First-principles data

When a surface Mo atom (bonded to 10 Mo, and to Al of the adsorbate; 0.1 Å below the adsorbate-free surface's top heavy atom; one of 2 alike) beside reacted AlMe2(OiPr) (split into C4H10AlO (on Mo) and CH3 (on Mo)) on bare Mo(110) (coverage 0.89 per nm²) is calculated with PBEsol ΔSCF on r2SCAN+rVV10 geometries (remark: its lab check passed, but had no case like this; other products may be lower), the BE(Mo 3d5/2) relative to the Fermi edge with single-line experimental calibration is 227.43 eV and the ΔEB(Mo 3d5/2) relative to the substrate line is -0.47 eV.

When co-substituted orthorhombic HfO₂ (space group Pbcn, No. 60) with cation-site occupancies of 6.25% Al and 3.12% Ce and 1.56% of the O sublattice unoccupied to balance the charge (cell and ions relaxed to zero stress, single Hf₂₉Al₂CeO₆₃ SQS cell) is calculated with r2SCAN (remark: not checked against measurements), the computed bandgap (counting any defect levels) is 2.5 eV.

When the reaction CH3C(CH3)N* → CH3CN* + CH3* on N/Ti-terminated TiN(100) is calculated with harmonic transition-state theory on RPBE//rev-vdW-DF2, the log10 of the forward rate constant in s⁻¹ at 200 °C is -4.7, the log10 of the forward rate constant in s⁻¹ at 300 °C is -1.6, the log10 of the forward rate constant in s⁻¹ at 400 °C is 0.5 and the log10 of the reverse rate coefficient in s⁻¹ per surface site at 300 °C, for unit coverages of the reacting species is 3.2.

We ran r2SCAN+rVV10 on Ti-doped antipolar orthorhombic Pbca ZrO₂ with 12.5% of the cation sites occupied by Ti (cell and ions relaxed to zero stress, single Zr₂₈Ti₄O₆₄ SQS cell) and found that its volume per cation is 32.90 Å³.

We ran r2SCAN-D4//ωB97X-D3(BJ) on the gas-phase dissociation ZnH(SiMe3) → ZnH + SiMe3 (remark: not checked against measurements) and found that its 0 K bond dissociation energy is 2.68 eV.

We ran CCSD(T)//ωB97X-D3(BJ) on dissociative electron capture by gaseous CF₃NF₂ to form the CF₃⁻ anion and neutral NF₂ (parent molecule: pentafluoromethylamine) (remark: not checked against measurements) and found that its thermochemical reaction threshold ΔE(0 K) is 0.97 eV.

When the second transition state in the aqueous oxidation of the Si-Si bond of Si(SiH3)2(OH)-SiH3 (a cluster model of silicon) by H2O2 (6 further explicit waters, etchant at 1 mol/L, multistep oxidation; at this point: Si-O forms, Si-Si breaks, O-O breaks and 2 H transfers) is calculated with B3LYP-D4/C-PCM, the Si–Si(leaving group) distance is 2.495 Å and the imaginary-mode frequency νi (magnitude) is 369 1/cm.

When a Ga atom (with a share of the trapped electrons; neighbours O at 1.89, 1.92 and 1.93 Å; nearest metal Ga at 2.47 Å; 1.39 Å from the defect) at an O vacancy (charge 0; the missing O was bonded to 2 Ga and 1 Zn; nearest metals Ga at 1.4 Å, Ga at 1.4 Å, Zn at 2.1 Å, In at 3.1 Å and Zn at 3.2 Å) in a-In–Ga–Zn–O with cation ratio In:Ga:Zn = 1:1:2 is calculated with r2SCAN (remark: such values missed their lab check; a learned potential made the glass), the C_Q(⁷¹Ga) is 18.3 MHz and the asymmetry ηQ of the quadrupole coupling tensor is 0.62.

We ran r2SCAN-D4//PBE0-D3(BJ) on the gas-phase reaction Ru(hfac)3 + H2O → Ru(OH)(hfac)2 + Hhfac (hfac: hexafluoroacetylacetonato) (remark: not checked against measurements; the saddle lies below the separated products; a lower saddle may have been missed; the barrier from the reactants' complex may be much higher) and found that its enthalpy of activation at 298 K (one step, relative to separated reactants) is 108.4 kJ/mol.

We ran r2SCAN on a Ga atom (bonded to 4 O; 2.96 Å from the defect) at interstitial H (charge -1; as H on metal; nearest metals Ga at 1.5 Å, Ga at 2.7 Å, In at 2.8 Å, Ga at 3.0 Å and Ga at 3.0 Å) in a-In–Ga–Zn–O with cation ratio In:Ga:Zn = 1:2:1 (remark: such values missed their lab check; a learned potential made the glass; usually not the lowest form at this charge; includes a lasting rearrangement of the glass) and found that its C_Q(⁷¹Ga) is -25.9 MHz and its asymmetry ηQ of the quadrupole coupling tensor is 0.60.

When a Ga atom (neighbours O at 1.86, 1.87, 1.90, 2.00 and 2.12 Å; nearest metal In at 3.05 Å) in amorphous In-Ga-Zn oxide (In:Ga:Zn = 10:1:1) (defect-free, quenched sample 1) is calculated with r2SCAN ΔSCF (remark: not checked against measurements; a learned potential made the glass), the Ga 2p core-level shift (CLS) from the mean Ga binding energy in the pristine film is -0.02 eV.

When the reaction Zn* + HCOOH(g) → Zn(HCOO)* + H* (on O) at a top Zn atom (originally bonded to 3 O) on clean wurtzite ZnO(10-10) surface (1.34 nm² surface cell) is calculated with HSE06-D3(BJ)//r2SCAN+rVV10 (remark: not checked against measurements), the reaction energy for uptake of the ligand is -2.33 eV.